{"formula": "orthorhombic TaNbAsP", "sg": "Imm2, orthorhombic", "case": "(010) surface plane, 6.8 Å thick film", "xc": "DFT (PBE)", "remark": "doubtful: it includes the strain energy of another functional's geometry", "specific surface energy [J m⁻²]": 2.4}
{"formula": "C49 TiSi2", "sg": "Cmcm", "case": "(001) surface, 7.1 Å film", "xc": "r2SCAN meta-GGA", "remark": "doubtful: it includes the strain energy of another functional's geometry", "specific surface energy [J m⁻²]": 1.7}
{"formula": "cubic ZrSiO4", "sg": "F-43m, cubic", "case": "(110) surface plane, 5.8 Å thick film", "xc": "SevenNet-l3i5 (machine-learned potential)", "specific surface energy [J m⁻²]": 1.3}
{"formula": "orthorhombic IrMoO5", "sg": "Amm2, orthorhombic", "case": "(010) surface plane, 5.9 Å thick film", "xc": "r2SCAN meta-GGA", "remark": "doubtful: it includes the strain energy of another functional's geometry", "specific surface energy [J m⁻²]": 0.9}